First-principles data

Ca$_{2}$NbSnO$_{6}$ [#25] by SevenNet-l3i5 (machine-learned potential) → lowest optical phonon at the zone centre (negative if imaginary) -49.56 cm⁻¹